Calculated properties

## SnSi4C3Ge2 in Cm
r2SCAN+D3(BJ) results
density of states within about 0.4 eV of the Fermi level: 0.112 states/eV per atom